| crystal | system | theory | remark | result |
|---|---|---|---|---|
| ZnO (P63mc) at a doping level of 1.2×10²¹ cm⁻³ (2.78% substitution of Zn by Ti) | neutral dopants in a periodic supercell, undoped r2SCAN lattice parameters, without SOC | TASK on r²SCAN geometries | not checked against measurements; dopant states pin the Fermi level, so the carrier count is an estimate | scattering potential of the dopant for conduction electrons (product of cell volume and r.m.s. matrix element, wave vector change 0.60 Å⁻¹, 1.05 eV from the band edge) 32 eV Å³ |
| C2/m β-Ga2O3 with 2.78% F-for-O substitution (1.6×10²¹ dopants per cm³) | neutral impurity under periodic boundary conditions, site surrounded by 3 Ga (1 being tetrahedral), site-symmetry group m (Cs), cell held at the undoped r2SCAN lattice, without spin-orbit coupling | TASK on r²SCAN geometries | not checked against measurements; another form is close in energy, and other methods may prefer it | scattering potential of the dopant for conduction electrons (product of cell volume and r.m.s. matrix element, wave vector change 0.67 Å⁻¹, 1.21 eV from the band edge) 46 eV Å³ |
| R3m InGaZnO4 with 11.1% of the Ga atoms replaced by Ge (1.4×10²¹ cm⁻³) | Ga/Zn layer-ordered crystal, periodic neutral dopants, pristine r2SCAN cell, no SOC | HSE06 on r²SCAN geometries | not checked against measurements | scattering potential of the dopant for conduction electrons (product of cell volume and r.m.s. matrix element, wave vector change 0.73 Å⁻¹, 1.51 eV from the band edge) 59 eV Å³ |
| R3m-structured InGaZnO4 with 7.7×10²⁰ Si atoms per cubic centimeter in place of 6.25% of its In atoms | Ga/Zn layer-ordered crystal, periodic neutral dopants, pristine r2SCAN cell, no SOC | DFT-r2SCAN | not checked against measurements | scattering potential of the dopant for conduction electrons (product of cell volume and r.m.s. matrix element, wave vector change 0.60 Å⁻¹, 1.09 eV from the band edge) 22 eV Å³ |
| F-43m InP host with sulfur incorporated at 3.7% of the phosphorus lattice positions (7.3×10²⁰ cm⁻³) | periodic dopant array, charge state q = 0, cell fixed to the undoped r2SCAN+rVV10 lattice, no SOC | LAK on r²SCAN geometries | not checked against measurements | scattering potential of the dopant for conduction electrons (product of cell volume and r.m.s. matrix element, wave vector change 0.62 Å⁻¹, 0.83 eV from the band edge) 140 eV Å³ |
| Y-doped InAs (F-43m, 6.25% of In sites substituted, 1.1×10²¹ cm⁻³) | periodic dopant array, charge state q = 0, cell fixed to the undoped r2SCAN+rVV10 lattice, no SOC | TASK on r²SCAN geometries | not checked against measurements | scattering potential of the dopant for conduction electrons (product of cell volume and r.m.s. matrix element, wave vector change 1.03 Å⁻¹, 1.19 eV from the band edge) 99 eV Å³ |
| 3C-SiC:P (F-43m, [P] = 3.0×10²¹ cm⁻³, 6.25% of C sites) | neutral dopants in a periodic supercell, undoped r2SCAN lattice parameters, without SOC | TASK on r²SCAN geometries | not checked against measurements | scattering potential of the dopant for conduction electrons (product of cell volume and r.m.s. matrix element, wave vector change 1.44 Å⁻¹, 0.00 eV from the band edge) 73 eV Å³ |
| C2/m β-Ga2O3 with 4.17% Sn-for-Ga substitution (1.6×10²¹ dopants per cm³) | periodic supercell, dopant charge state q = 0, site next to 6 O, undoped r2SCAN cell parameters, site point group m, SOC not included | TASK on r²SCAN geometries | not checked against measurements | scattering potential of the dopant for conduction electrons (product of cell volume and r.m.s. matrix element, wave vector change 0.67 Å⁻¹, 1.21 eV from the band edge) 94 eV Å³ |
| ZnO (P63mc) with Ge on 2.78% of the Zn sites (1.2×10²¹ cm⁻³) | periodic array of neutral dopants, at the undoped r2SCAN lattice, no spin-orbit coupling | TASK on r²SCAN geometries | not checked against measurements | scattering potential of the dopant for conduction electrons (product of cell volume and r.m.s. matrix element, wave vector change 0.60 Å⁻¹, 1.05 eV from the band edge) 130 eV Å³ |
| SnO2 (P42/mnm) heavily doped with F to 1.7×10²¹ cm⁻³ (3.12% substitution of O) | neutral dopants in a periodic supercell, undoped r2SCAN lattice parameters, without SOC | HSE06 on r²SCAN geometries | not checked against measurements | scattering potential of the dopant for conduction electrons (product of cell volume and r.m.s. matrix element, wave vector change 0.82 Å⁻¹, 1.90 eV from the band edge) 36 eV Å³ |
| germanium (space group Fd-3m) substitutionally doped with tellurium to 6.8×10²⁰ atoms/cm³ (1.56 atomic percent) | neutral dopants arranged periodically, fixed undoped r2SCAN cell, without spin-orbit interaction, Ec evaluated at L | DFT-r2SCAN | not checked against measurements | scattering potential of the dopant for conduction electrons (product of cell volume and r.m.s. matrix element, wave vector change 0.96 Å⁻¹, 0.02 eV from the band edge) 52 eV Å³ |
| R3m InGaZnO4 with 11.1% of the Ga atoms replaced by Al (1.4×10²¹ cm⁻³) | Ga/Zn layer-ordered crystal, periodic neutral dopants, pristine r2SCAN cell, no SOC | DFT-r2SCAN | not checked against measurements | scattering potential of the dopant for conduction electrons (product of cell volume and r.m.s. matrix element, wave vector change 0.73 Å⁻¹, 1.51 eV from the band edge) 34 eV Å³ |
| 3C-SiC:Sn (F-43m, [Sn] = 1.5×10²¹ cm⁻³, 3.12% of C sites) | neutral dopants in a periodic supercell, undoped r2SCAN lattice parameters, without SOC | HSE06 on r²SCAN geometries | not checked against measurements | scattering potential of the dopant for conduction electrons (product of cell volume and r.m.s. matrix element, wave vector change 1.44 Å⁻¹, 0.00 eV from the band edge) 90 eV Å³ |
| SnO2 (P42/mnm) heavily doped with W to 1.1×10²¹ cm⁻³ (4.17% substitution of Sn) | neutral dopants in a periodic supercell, undoped r2SCAN lattice parameters, without SOC | LAK on r²SCAN geometries | not checked against measurements; dopant states pin the Fermi level, so the carrier count is an estimate | scattering potential of the dopant for conduction electrons (product of cell volume and r.m.s. matrix element, wave vector change 0.65 Å⁻¹, 1.50 eV from the band edge) 53 eV Å³ |
| 3C-SiC:P (F-43m, [P] = 1.8×10²¹ cm⁻³, 3.7% of Si sites) | neutral dopants in a periodic supercell, undoped r2SCAN lattice parameters, without SOC | DFT-r2SCAN | not checked against measurements | scattering potential of the dopant for conduction electrons (product of cell volume and r.m.s. matrix element, wave vector change 0.96 Å⁻¹, 0.89 eV from the band edge) 21 eV Å³ |
| F-43m SiGe host with tin incorporated at 1.56% of the germanium lattice positions (3.7×10²⁰ cm⁻³) | ordered alloy, neutral dopants in a periodic supercell, undoped r2SCAN lattice parameters, without SOC | HSE06 on r²SCAN geometries | not checked against measurements | scattering potential of the dopant for conduction electrons (product of cell volume and r.m.s. matrix element, wave vector change 0.57 Å⁻¹, 0.04 eV from the band edge) 12 eV Å³ |
| crystalline Si3Ge (P-4m2) with 2.5×10²⁰ cm⁻³ of Bi impurities at 0.694% Si-site occupancy | ordered alloy, periodic array of neutral dopants, site beside 2 Si and 2 Ge, at the undoped r2SCAN lattice, site symmetry mm2, no spin-orbit coupling | LAK on r²SCAN geometries | not checked against measurements; another form is close in energy, and other methods may prefer it | scattering potential of the dopant for conduction electrons (product of cell volume and r.m.s. matrix element, wave vector change 0.38 Å⁻¹, 0.18 eV from the band edge) 110 eV Å³ |
| ZnO (P63mc) at a doping level of 1.2×10²¹ cm⁻³ (2.78% substitution of Zn by Y) | neutral dopants in a periodic supercell, undoped r2SCAN lattice parameters, without SOC | HSE06 on r²SCAN geometries | not checked against measurements | scattering potential of the dopant for conduction electrons (product of cell volume and r.m.s. matrix element, wave vector change 0.60 Å⁻¹, 1.05 eV from the band edge) 35 eV Å³ |
| InP (F-43m) with Si on 3.12% of the In sites (6.1×10²⁰ cm⁻³) | periodic array of neutral dopants, at the undoped r2SCAN+rVV10 lattice, no spin-orbit coupling | HSE06 on r²SCAN geometries | not checked against measurements | scattering potential of the dopant for conduction electrons (product of cell volume and r.m.s. matrix element, wave vector change 0.93 Å⁻¹, 0.90 eV from the band edge) 210 eV Å³ |
| ZnO:Sb (P6₃mc) with [Sb] = 8.8×10²⁰ cm⁻³ (2.08% of Zn sites) | non-SOC calculation, ordered array of charge-neutral dopants, undoped r2SCAN cell parameters, dopant point group 3m | LAK on r²SCAN geometries | not checked against measurements; another form is close in energy, and other methods may prefer it | scattering potential of the dopant for conduction electrons (product of cell volume and r.m.s. matrix element, wave vector change 0.60 Å⁻¹, 1.05 eV from the band edge) 95 eV Å³ |
| C2/m β-Ga2O3 with 4.17% La-for-Ga substitution (1.6×10²¹ dopants per cm³) | periodic supercell, dopant charge state q = 0, site next to 6 O, undoped r2SCAN cell parameters, site point group m, SOC not included | HSE06 on r²SCAN geometries | not checked against measurements | scattering potential of the dopant for conduction electrons (product of cell volume and r.m.s. matrix element, wave vector change 0.67 Å⁻¹, 1.21 eV from the band edge) 43 eV Å³ |
| tin-doped Si3Ge (P-4m2) with [Sn_Ge] = 1.5×10²¹ cm⁻³ (12.5% of that sublattice) | ordered alloy, neutral dopants in a periodic supercell, undoped r2SCAN lattice parameters, without SOC | TASK on r²SCAN geometries | not checked against measurements | scattering potential of the dopant for conduction electrons (product of cell volume and r.m.s. matrix element, wave vector change 1.14 Å⁻¹, 0.20 eV from the band edge) 10 eV Å³ |
| ZnO (P63mc) at a doping level of 1.2×10²¹ cm⁻³ (2.78% substitution of Zn by Al) | neutral dopants in a periodic supercell, undoped r2SCAN lattice parameters, without SOC | TASK on r²SCAN geometries | not checked against measurements | scattering potential of the dopant for conduction electrons (product of cell volume and r.m.s. matrix element, wave vector change 0.60 Å⁻¹, 1.05 eV from the band edge) 12 eV Å³ |
| F-43m InAs host with tin incorporated at 3.7% of the indium lattice positions (6.6×10²⁰ cm⁻³) | periodic dopant array, charge state q = 0, cell fixed to the undoped r2SCAN+rVV10 lattice, no SOC | HSE06 on r²SCAN geometries | not checked against measurements | scattering potential of the dopant for conduction electrons (product of cell volume and r.m.s. matrix element, wave vector change 0.60 Å⁻¹, 1.21 eV from the band edge) 190 eV Å³ |
| F-43m SiGe host with phosphorus incorporated at 1.56% of the germanium lattice positions (3.7×10²⁰ cm⁻³) | ordered alloy, neutral dopants in a periodic supercell, undoped r2SCAN lattice parameters, without SOC | DFT-r2SCAN | not checked against measurements | scattering potential of the dopant for conduction electrons (product of cell volume and r.m.s. matrix element, wave vector change 0.57 Å⁻¹, 0.04 eV from the band edge) 10 eV Å³ |
| F-43m GaAs host with tellurium incorporated at 1.56% of the arsenic lattice positions (3.4×10²⁰ cm⁻³) | neutral dopants in a periodic supercell, undoped r2SCAN lattice parameters, without SOC | LAK on r²SCAN geometries | not checked against measurements | scattering potential of the dopant for conduction electrons (product of cell volume and r.m.s. matrix element, wave vector change 0.96 Å⁻¹, 0.43 eV from the band edge) 32 eV Å³ |
| C2/m β-Ga2O3 with 4.17% Hf-for-Ga substitution (1.6×10²¹ dopants per cm³) | periodic supercell, dopant charge state q = 0, site next to 6 O, undoped r2SCAN cell parameters, site point group m, SOC not included | DFT-r2SCAN | not checked against measurements | scattering potential of the dopant for conduction electrons (product of cell volume and r.m.s. matrix element, wave vector change 0.67 Å⁻¹, 1.21 eV from the band edge) 6 eV Å³ |
| 3C-SiC:N (F-43m, [N] = 1.5×10²¹ cm⁻³, 3.12% of C sites) | neutral dopants in a periodic supercell, undoped r2SCAN lattice parameters, without SOC | DFT-r2SCAN | not checked against measurements | scattering potential of the dopant for conduction electrons (product of cell volume and r.m.s. matrix element, wave vector change 1.44 Å⁻¹, 0.00 eV from the band edge) 37 eV Å³ |
| GaN (P63mc) with Te on 2.78% of the N sites (1.2×10²¹ cm⁻³) | periodic array of neutral dopants, at the undoped r2SCAN lattice, no spin-orbit coupling | LAK on r²SCAN geometries | not checked against measurements | scattering potential of the dopant for conduction electrons (product of cell volume and r.m.s. matrix element, wave vector change 0.61 Å⁻¹, 1.21 eV from the band edge) 98 eV Å³ |
| carbon-doped Si3Ge (P-4m2) with [C_Ge] = 1.5×10²¹ cm⁻³ (12.5% of that sublattice) | ordered alloy, neutral dopants in a periodic supercell, undoped r2SCAN lattice parameters, without SOC | HSE06 on r²SCAN geometries | not checked against measurements | scattering potential of the dopant for conduction electrons (product of cell volume and r.m.s. matrix element, wave vector change 1.14 Å⁻¹, 0.20 eV from the band edge) 11 eV Å³ |
| β-Ga2O3 (C2/m) with S on 5.56% of the O sites (3.2×10²¹ cm⁻³) | periodic array of neutral dopants, site beside 3 Ga (1 of them tetrahedral), at the undoped r2SCAN lattice, no spin-orbit coupling | DFT-r2SCAN | not checked against measurements | scattering potential of the dopant for conduction electrons (product of cell volume and r.m.s. matrix element, wave vector change 0.87 Å⁻¹, 1.74 eV from the band edge) 12 eV Å³ |
| germanium (space group Fd-3m) substitutionally doped with antimony to 8.1×10²⁰ atoms/cm³ (1.85 atomic percent) | neutral dopants arranged periodically, fixed undoped r2SCAN cell, without spin-orbit interaction, Ec evaluated at L | DFT-r2SCAN | not checked against measurements | scattering potential of the dopant for conduction electrons (product of cell volume and r.m.s. matrix element, wave vector change 0.64 Å⁻¹, 0.25 eV from the band edge) 16 eV Å³ |